Calculated properties

Task: estimate the r2SCAN result for Ru at the Rh(111)/TiN(001) coincidence interface (solute occupying the most compressed Rh site, one per 1.00 nm², surface cells matched 16:11, rotated by 4.3°, TiN strained 2.4% and -0.8%) (remark: not checked against measurements; an idealized interface, with no sites tried inside the TiN).
Answer: segregation energy from a substitutional site in bulk Rh (negative if bound) 0.03 eV

Task: estimate the r2SCAN+rVV10 result for the Rh(111)/double-layer graphene coincidence interface containing Co (solute density one per 0.81 nm², 13:16 coincidence cell, 13.9° rotation, graphene strained by -1.6% and -1.6%) (remark: not checked against measurements; an idealized interface, with no sites tried inside the graphene).
Answer: segregation energy from a substitutional site in bulk Rh (negative if bound) (most stable site) -0.29 eV